| formula | system | functional | minimum adsorbate–surface O–Mo distance [Å] | minimum adsorbate–surface C–Mo distance [Å] | longest O-C bond length in the adsorbate [Å] | d_O–H of the adsorbed species [Å] |
|---|---|---|---|---|---|---|
| COOH adsorbed on Mo(110) precovered with 10.7 CO per nm² | 1.12 nm² cell | rev-vdW-DF2 | 2.17 | 2.19 | 1.38 | 0.98 |